DFT results

Task: estimate the ωB97X-D3(BJ) result for gaseous Zn(GeH3)Cl⁺ (doublet, cation of: chloro(germyl)zinc).
Answer: Hirshfeld atomic charge of Zn 0.64 e, Hirshfeld charge on the germyl ligand 0.50 e, Hirshfeld atomic charge of Cl -0.15 e, Hirshfeld Nα − Nβ for the Zn atom 0.34, Hirshfeld spin population on the germyl ligand 0.55 and Hirshfeld Nα − Nβ for the Cl atom 0.11

Q: What does harmonic transition-state theory on optB88-vdW//rev-vdW-DF2 give for the reaction dmap* → CH3N(CH2)CH2CH(CH3)O* + H* on Ni-terminated δ-Ni2Si(100) (axes b < a < c) (dmap: 1-dimethylamino-2-propoxide) (remark: the same calculation in rev-vdW-DF2 missed its lab check on barriers)?
A: The log10 kf(200 °C) in s⁻¹ is 2.5, the log10 kf(300 °C) in s⁻¹ is 4.3, the log10 kf(400 °C) in s⁻¹ is 5.6 and the log10 of the site-normalized backward rate constant in s⁻¹ at unit coverages, 300 °C is 7.4.

Task: estimate the PBE0-D3(BJ) on r2SCAN+rVV10 geometries result for the reaction Mg-O + H2O → Mg-OH + H-O of one molecule with one Mg-O bond in amorphous MgSiO3 (at one 1.91 Å bond picked for a low transition state, with the attacked Mg bonded to 5 O, and the leaving O to 1 Si and 2 Mg at angles of 88° and 170° to the bond) (remark: not checked against measurements; a learned potential made the glass; other bonds change too; the search is unsure in glasses with a metal).
Answer: encounter complex energy relative to the infinitely separated molecule and glass -1.36 eV

Q: What does r2SCAN+rVV10 give for polar orthorhombic (Pca21) Hf0.5Zr0.5O2 with Y on 12.5% of the cation sites and Ta on 12.5% of the cation sites (stress-free, one quasi-random Hf12Zr12Y4Ta4O64 cell) (remark: not checked against measurements)?
A: The cell length a is 5.261 angstrom, the cell length b is 5.058 angstrom and the c lattice parameter is 5.084 angstrom.

Task: estimate the r2SCAN+rVV10 with PBEsol's Born charges and ε∞ result for perovskite-type NaTaO3 ((001) film coherently strained by +1% in plane, P21/m, pseudocubic frame with a ≤ b, monodomain at 0 K and fixed strain) (remark: this method missed its lab check; a very soft mode makes the permittivity uncertain normal to the film; the soft mode is very sensitive to the pseudopotentials).
Answer: average total (electronic + ionic) dielectric constant 510, static εr perpendicular to the film surface 116, total (electronic + ionic) dielectric constant along a 223, static relative permittivity along the b axis 1180 and static k value in the c direction 118

Q: What does PBEsol + non-self-consistent spin-orbit coupling on rescaled r2SCAN geometries give for Ta (Im-3m) (remark: not checked against measurements)?
A: The bulk Sharvin conductance per unit area in the [1-21] direction at 300 K is 1.82 ×10¹⁵ S/m².

Q: What does r2SCAN+rVV10//rev-vdW-DF2 give for the reaction RhCl3* + BH2* → RhCl2* + BH2Cl* on Rh(111) (remark: the same calculation in rev-vdW-DF2 missed its lab check; the slab's lower magnetic state isn't used)?
A: The ΔE‡ from the separately adsorbed reactants is 0.47 eV.

Q: What does r2SCAN give for an O atom (bonded to 2 In and 2 Zn; 3.08 Å from the defect) at an O vacancy holding one H (charge -1; as H on metal; the missing O was bonded to 1 In and 3 Zn; nearest metals Zn at 1.6 Å, Zn at 1.8 Å, In at 2.0 Å, Zn at 2.1 Å and Zn at 3.5 Å) in a-In–Ga–Zn–O with cation ratio In:Ga:Zn = 1:1:4 (remark: such values missed their lab check; a learned potential made the glass; it may ionize in a larger cell; metals trap two of the electrons, and in HSE06 such forms are almost never as stable as charge +1)?
A: The ¹⁷O quadrupolar coupling constant C_Q is -1.96 MHz and the ηQ is 0.68.

Q: What does r2SCAN give for an O atom (bonded to 1 In and 2 Ga at 1.86 to 2.16 Å) in amorphous InGaZnO4 of low density (5.53 g/cm³) (defect-free, quenched sample 8) (remark: such values missed their lab check; a learned potential made the glass)?
A: The ¹⁷O quadrupolar coupling constant C_Q is 4.36 MHz and the ηQ is 0.69.

Task: estimate the binary-encounter-Bethe (BEB) theory on Hartree-Fock orbitals with an ωB97M-V threshold result for gaseous Ge(OH)(dmap) (name: (1-dimethylamino-2-propoxo)(hydroxo)germanium) (remark: not checked against measurements).
Answer: electron collisional ionisation rate coefficient in a Maxwellian plasma with kT_e = 2 eV 5.6e-16 m³/s, electron collisional ionisation rate coefficient in a Maxwellian plasma with kT_e = 3 eV 4e-15 m³/s, electron collisional ionisation rate coefficient in a Maxwellian plasma with kT_e = 5 eV 2.5e-14 m³/s and electron collisional ionisation rate coefficient in a Maxwellian plasma with kT_e = 10 eV 1.3e-13 m³/s

Task: estimate the ωB97M-V//r2SCAN+rVV10 result for SbMe3 adsorbed on α-cristobalite SiO2(101) with 4.9 single silanols per nm² (0.61 intact molecules per nm²) (remark: the same calculation in r2SCAN+rVV10 missed its lab check).
Answer: electronic adsorption energy ΔE_ads, exothermic negative -0.51 eV

Q: What does rev-vdW-DF2 give for C2H4 adsorbed on C-precovered Ir(111) with 3.9 C atoms per nm² (slab area 1.03 × 10⁻¹⁴ cm² per cell) (remark: the search may have missed a lower arrangement of the layer)?
A: The shortest C-Ir distance (adsorbate C, surface Ir) is 2.15 angstrom, the d_C–H of the adsorbed species is 1.10 angstrom and the d(C–C) in the adsorbate is 1.49 angstrom.

Task: estimate the LDA on r2SCAN+rVV10 geometries result for an unsupported 12-cation-layer (001) slab cleaved from ferroelectric o-HfO2 (Pca21) (polar axis [001], no adsorbates, faces labeled by the initial (as-cut) polarization direction) (remark: not checked against measurements).
Answer: energy of the uncleaved crystal above the bulk monoclinic phase (space group P21/c) 48.6 meV per cation

Task: estimate the rev-vdW-DF2 result for an adlayer of EtCp on Si-terminated CoSi2(111) (slab area 1.12 × 10⁻¹⁴ cm² per cell) (remark: not checked against measurements; a forced packing, past saturation).
Answer: E_f per adsorbate at 5.4 nm⁻² (average, referenced to CH4(g) and H2(g)) 7.42 eV

Q: What does ωB97M-V//ωB97X-D3(BJ) give for fragmentation of a free Pd(O2CH) molecule into Pd⁺ + O2CH⁻ by inelastic electron scattering (remark: not checked against measurements)?
A: The thermodynamic energy threshold E_thr at 0 K is 7.68 eV.

Q: What does harmonic transition-state theory on optB88-vdW//rev-vdW-DF2 give for the reaction MoOCl4* + H* → MoOCl3* + HCl* on Si-terminated Mo5Si3(110) (remark: the same calculation in rev-vdW-DF2 missed its lab check on barriers)?
A: The log10(kf/s⁻¹) at 200 °C, per site at unit coverages is -7.7, the log10(kf/s⁻¹) at 300 °C, per site at unit coverages is -3.9 and the log10(kf/s⁻¹) at 400 °C, per site at unit coverages is -1.2.

Q: What does rev-vdW-DF2//r2SCAN+rVV10 give for tricarbonyl(trimethylenemethane)ruthenium adsorbed on a full inhibitor layer of aniline (bound by aniline → C6H6N* + H*; 4.5 per nm²), less one molecule per cell, on bare TiSi2(001) in the C54 phase (1.57 nm² of surface per supercell) (remark: not checked against measurements; the slab has a lower form)?
A: The molecular adsorption energy (negative if bound) is -0.57 eV.

Task: estimate the scalar-relativistic r2SCAN result for an isolated pair of neutral Zr and Rh atoms (lowest electronic state found, relative to the separate atoms) (remark: not checked against measurements; r2SCAN's free Zr atom has a configuration that isn't the lowest in CCSD(T)).
Answer: interaction energy at a separation of 1.6 Å 2.736 eV, interaction energy at a separation of 1.8 Å -3.188 eV and interaction energy at a separation of 2 Å -4.816 eV

Q: What does r2SCAN with semicore states give for an O atom (bonded to 2 In, 1 Ga and 1 Zn at 1.95 to 2.22 Å) in amorphous In-Ga-Zn oxide (In:Ga:Zn = 4:1:1) (defect-free, quenched sample 4) (remark: such values missed their lab check; a learned potential made the glass; the sign means little, as η is near 1)?
A: The ¹⁷O quadrupolar coupling constant C_Q is 1.46 MHz.

Task: estimate the ωB97X-D3(BJ) result for gaseous InH(NH3) (name: amminehydridoindium).
Answer: Hirshfeld atomic charge of In 0.09 e, charge from Hirshfeld population analysis on the lone H bound to the central In -0.25 e and ammine ligand charge (Hirshfeld) 0.16 e

Q: What does PBEsol + Boltzmann transport with a constant mean free path give for HfWSi (Pnma) (geometry optimized at the r²SCAN level, axis convention b < a < c) (remark: the same calculation in r2SCAN missed its lab check)?
A: The apparent carrier concentration from the magnitude of the mean Hall coefficient at 295 K is 2.72 ×10²² cm⁻³ and the μH/λ at 295 K (mean free path λ in nm) is 1.16 cm²/(V s).

Task: estimate the RPBE//rev-vdW-DF2 result for CH3C(C)NCHC(ads) → CH2C(C)NCHC(ads) + H(ads) on the Ni(111) surface (remark: not checked against measurements).
Answer: reaction energy relative to isolated adsorbed species, without coadsorbate interactions 1.10 eV

Q: What does PBEsol give for Ruddlesden-Popper Sr3Ti2O7 with 2 K for Sr and 2 Ta for Ti in 2 formula units (lowest arrangement found, stress-free, space group C2, the ideal Ruddlesden-Popper cell's axes a ≤ b, single domain at 0 K and fixed strain) (remark: the same calculation in r2SCAN+rVV10 missed its lab check; the cell is polar, so this may be a frozen ferroelectric's response)?
A: The large-signal εr (E ∥ a, ±1 MV/cm) is 104, the field-induced polarization along a at 1 MV/cm is 9.10 μC/cm2 and the energy storage density at 1 MV/cm along the a axis is 3.89 J/cm³.

Q: What does HSE06 on r2SCAN geometries give for a Zn atom (neighbours O at 1.97, 1.97 and 2.13 Å; nearest metal Ga at 2.84 Å; 1.9 Å from the defect) with the most spin in its sphere at an O vacancy (charge +1; the missing O was bonded to 2 In, 1 Ga and 1 Zn; nearest metals Zn at 1.9 Å, In at 2.2 Å, Ga at 2.4 Å, In at 2.6 Å and Zn at 3.1 Å) in a-In–Ga–Zn–O with cation ratio In:Ga:Zn = 2:1:2 (remark: a learned potential made the glass; it may ionize in a larger cell; this form is never the stable one in HSE06)?
A: The site-projected s spin magnetisation (PAW sphere) is 0.090 electrons, the np↑ − np↓ within the atomic PAW sphere is 0.044 electrons and the d contribution to the atomic spin moment inside the PAW sphere is -0.001 electrons.